## WMo (Imma), (001) surface, 9.0 Å film
r2SCAN results
surface energy σ: 3.30 J m-2

## Ge2SbAuTe5 (P3m1), (11-20) surface, 6.5 Å film
PET-OMat-S (machine-learned potential) results
surface energy σ: 0.25 J m-2

## (010)-oriented monoclinic Zn3Hg2CdSe6 surface (Cm), t_film = 6.3 Å
PBEsol+D3 results
remark: doubtful: it includes the strain energy of another functional's geometry
surface energy σ: 0.51 J m-2

## (11-20)-oriented trigonal GaInNAs surface (P3m1), t_film = 5.6 Å
PET-OMat-S (machine-learned potential) results
surface energy σ: 0.56 J m-2

## (010)-oriented orthorhombic IrWO4 surface (Cmmm), t_film = 13.4 Å
SevenNet-l3i5 (machine-learned potential) results
surface energy σ: 0.81 J m-2

## (10-10)-oriented trigonal Sn2CuCo surface (P-3m1), t_film = 3.4 Å
RPBE results
remark: doubtful: it includes the strain energy of another functional's geometry
surface energy σ: 1.01 J m-2

## (0001)-oriented rhombohedral Cu3InO2 surface (R-3m), t_film = 6.5 Å
SevenNet-l3i5 (machine-learned potential) results
surface energy σ: 0.16 J m-2

## (100)-oriented monoclinic Cu3KS2 surface (C2/m), t_film = 13.2 Å
PBEsol results
surface energy σ: 0.50 J m-2

## (100)-oriented orthorhombic Mg5SSe3Te surface (Imm2), t_film = 4.3 Å
PBE results
surface energy σ: 0.35 J m-2

## (11-20)-oriented hexagonal TiSiC2 surface (P6_3mc), t_film = 4.8 Å
PBEsol results
surface energy σ: 2.17 J m-2

## W3Ge2Si4 (Fmm2), (010) surface, 6.9 Å film
PBE results
remark: doubtful: it includes the strain energy of another functional's geometry
surface energy σ: 1.84 J m-2

## (10-10)-oriented rhombohedral AuPt surface (R-3m), t_film = 5.7 Å
PBEsol results
surface energy σ: 1.66 J m-2

## GeCSi6 (Cm), (010) surface, 7.3 Å film
MACE-MPA-0 (machine-learned potential) results
surface energy σ: 1.05 J m-2

## WReB (Fmmm), (110) surface, 8.1 Å film
SevenNet-0 (machine-learned potential) results
surface energy σ: 2.50 J m-2

## (001)-oriented epsilon-FeSi-type NiSi surface, t_film = 6.7 Å
PBEsol results
surface energy σ: 1.13 J m-2

## (010)-oriented orthorhombic GaIn2P3 surface (Imm2), t_film = 18.2 Å
rSCAN results
remark: doubtful: it includes the strain energy of another functional's geometry
surface energy σ: 0.76 J m-2

## (11-20)-oriented hexagonal VTl2CS surface (P-6m2), t_film = 5.1 Å
LDA results
surface energy σ: 0.77 J m-2

## (010)-oriented orthorhombic HfK4CS6 surface (Imm2), t_film = 5.7 Å
LDA results
remark: doubtful: it includes the strain energy of another functional's geometry
surface energy σ: 0.37 J m-2

## (11-20)-oriented hexagonal MoHfN2 surface (P-6m2), t_film = 4.5 Å
PBEsol results
surface energy σ: 1.83 J m-2

## (0001)-oriented trigonal Cd2SrP2 surface (P-3m1), t_film = 7.3 Å
SevenNet-l3i5+D3(BJ) (machine-learned potential) results
surface energy σ: 0.69 J m-2

## (100)-oriented monoclinic NiPtGeSi surface (P2_1), t_film = 4.9 Å
PBE results
surface energy σ: 0.58 J m-2

## (11-20)-oriented rhombohedral TaHfC2 surface (R-3m), t_film = 6.4 Å
PBEsol results
surface energy σ: 3.78 J m-2

## Si3CGe2 (I-4m2), (100) surface, 9.1 Å film
MACE-MPA-0 (machine-learned potential) results
surface energy σ: 0.83 J m-2

## (11-20)-oriented trigonal ordered GaAs0.5Sb0.5 surface (P3m1), t_film = 4.2 Å
revPBE+D3(BJ) results
remark: doubtful: it includes the strain energy of another functional's geometry
surface energy σ: 0.63 J m-2

## (110)-oriented L10 CuAu surface (P4/mmm), t_film = 4.0 Å
WC results
remark: doubtful: it includes the strain energy of another functional's geometry
surface energy σ: 1.36 J m-2

## Si2CGe (R3m), (11-20) surface, 3.6 Å film
PBE results
surface energy σ: 0.77 J m-2

## YCu2 (Imma), (100) surface, 6.4 Å film
r2SCAN results
surface energy σ: 1.45 J m-2

## (100)-oriented orthorhombic Li2GeO3 surface (Cmc2_1), t_film = 14.4 Å
PBEsol results
surface energy σ: 0.60 J m-2

## (11-20)-oriented LiNbO3-type TaLiO3 surface, t_film = 5.1 Å
SevenNet-0+D3(BJ) (machine-learned potential) results
surface energy σ: 1.32 J m-2

## (001)-oriented monoclinic PdPtTe4 surface (P2_1/c), t_film = 13.3 Å
PBEsol results
surface energy σ: 0.41 J m-2

## (100)-oriented orthorhombic Al2CuCo surface (Pmn2_1), t_film = 4.1 Å
PBE results
remark: doubtful: it includes the strain energy of another functional's geometry
surface energy σ: 1.32 J m-2

## (100)-oriented tetragonal AlIn4P2As3 surface (I-4m2), t_film = 8.4 Å
PET-MAD-S 1.6 (machine-learned potential) results
surface energy σ: 0.67 J m-2